Simulation summary

clean NiSi(010) (Pnma setting, b the shortest axis), surface Si atom (bonded to 4 Ni and Si, and to O of the adsorbate; 0.1 Å above the adsorbate-free surface's top heavy atom) beside reacted AlMe2(OiPr) (split into C4H10AlO (on Ni and Si) and CH3 (on Si)), coverage 0.44 × 10¹⁴ cm⁻²
functional: PBEsol ΔSCF on r²SCAN+rVV10 geometries
remark: its lab check passed, but had no case like this; the thin slab distorts; the surface is metastable, as it has a lower form; other products may be lower
core-level Si 2p3/2 binding energy (from the Fermi level, calibrated to one measured line): 100.18 eV
core-level Si 2p3/2 binding-energy shift (relative to the substrate's own line): 0.42 eV

dried a-SiO2 with strained, exposed Si atoms and 1.4 free OH groups per nm², surface Si atom (bonded to 3 O, and to O of the adsorbate; 1.2 Å below the adsorbate-free surface's top heavy atom) beside reacted Hf(OMe)4 (split into C3H9HfO3 (on O and Si) and CH3O (on Si)), coverage 0.69 × 10¹⁴ cm⁻²
functional: PBEsol ΔSCF on r²SCAN+rVV10 geometries
remark: its lab check passed, but had no case like this; one small patch, and a learned potential made the glass; the surface is metastable, as it has a lower form; other products may be lower
core-level Si 2p3/2 binding energy (from the vacuum level of the adsorbate-free surface, calibrated to one measured line): 107.65 eV
core-level Si 2p3/2 binding-energy shift (relative to the substrate's own line): -0.92 eV

hydroxylated monoclinic HfO2(-111), with 2.3 terminal OH and 2.3 bridging OH per nm², Si atom (in C3H9Si; bonded to 3 C, and to O of the surface) of reacted SiMe3Cl (split into C3H9Si (on O) and Cl (on Hf)), coverage 0.76 per nm²
functional: r²SCAN ΔSCF on r²SCAN+rVV10 geometries
remark: its lab check passed, but had no case like this; other products may be lower
core-level Si 2p3/2 binding energy (from the vacuum level of the adsorbate-free surface, calibrated to one measured line): 106.27 eV

bare Si(100), with buckled dimers (p(2×2)), surface Si atom (bonded to 3 Si, and to B of the adsorbate; 0.3 Å below the adsorbate-free surface's top heavy atom) beside intact adsorbed BH3, coverage 0.85 per nm²
functional: r²SCAN ΔSCF on r²SCAN+rVV10 geometries
remark: its lab check passed, but had no case like this; partly dissociated, with a bond stretched by over 18%
core-level Si 2p3/2 binding energy (from the vacuum level of the adsorbate-free surface, calibrated to one measured line): 104.05 eV
core-level Si 2p3/2 binding-energy shift (relative to the substrate's own line): -0.19 eV
initial-state part of the Si 2p3/2 shift (relative to the substrate's own line): -0.28 eV
final-state (screening) part of the Si 2p3/2 shift (relative to the substrate's own line): 0.09 eV

clean C54-TiSi2(001), surface Si atom (bonded to 4 Ti and Si, and to In of the adsorbate; level with the adsorbate-free surface's top heavy atom; one of 2 alike) beside intact adsorbed InMe3, coverage 0.64 × 10¹⁴ cm⁻²
functional: PBEsol ΔSCF on r²SCAN+rVV10 geometries
remark: its lab check passed, but had no case like this; the thin slab distorts; the surface is metastable, as it has a lower form; at best metastable, as a reacted form is lower
core-level Si 2p3/2 binding energy (from the Fermi level, calibrated to one measured line): 99.38 eV
core-level Si 2p3/2 binding-energy shift (relative to the substrate's own line): 0.23 eV

clean Si-Co-Si trilayer-terminated CoSi2(111), surface Si atom (bonded to 3 Co and 2 Si, and to F of the adsorbate; level with the adsorbate-free surface's top heavy atom; one of 2 alike) beside intact adsorbed TiF4, coverage 0.91 × 10¹⁴ cm⁻²
functional: RPBE ΔSCF on r²SCAN+rVV10 geometries
remark: its lab check passed, but had no case like this
core-level Si 2p3/2 binding energy (from the Fermi level, calibrated to one measured line): 99.88 eV
core-level Si 2p3/2 binding-energy shift (relative to the substrate's own line): 0.39 eV

adsorbate-free β-Si3N4(10-10), surface Si atom (bonded to 3 N, and to Cl of the adsorbate; 0.4 Å above the adsorbate-free surface's top heavy atom; Si-N 1.68 to 1.74 Å, Si-adsorbate Cl 2.21 Å) beside reacted HfCl4 (split into Cl2Hf (on N and Si) and 2 × Cl (on Si)), coverage 0.76 × 10¹⁴ cm⁻²
functional: HSE06 ΔSCF on r²SCAN+rVV10 geometries
remark: its lab check passed, but had no case like this; other products may be lower
core-level Si 2p3/2 binding energy (from the vacuum level of the adsorbate-free surface, calibrated to one measured line): 108.70 eV
core-level Si 2p3/2 binding-energy shift (relative to the substrate's own line): 1.26 eV

4H-SiC(0001) surface with each topmost Si atom capped by one H atom, surface Si atom (bonded to 3 C, and to O of the adsorbate; 0.1 Å below the adsorbate-free surface's top heavy atom) beside reacted RuO4 (split into ORu (on C and Si) and 3 × OH (with H from the slab, on Si)), coverage 1.02 × 10¹⁴ cm⁻²
functional: HSE06 ΔSCF on r²SCAN+rVV10 geometries
remark: its lab check passed, but had no case like this; other products may be lower
core-level Si 2p3/2 binding energy (from the vacuum level of the adsorbate-free surface, calibrated to one measured line): 106.24 eV
core-level Si 2p3/2 binding-energy shift (relative to the substrate's own line): 0.59 eV